| formula | space group | theory | result |
|---|---|---|---|
| HfW₂VC₄ | I4/mmm, tetragonal | WC | DOS within ~0.2 eV of E_F 0.492 states/eV per atom |
| K₂Ba₂BiSb | P4̄m2, tetragonal | DFT (PBEsol) | lowest Γ-point phonon frequency excluding acoustic modes (imaginary reported as negative) 28.68 cm⁻¹ |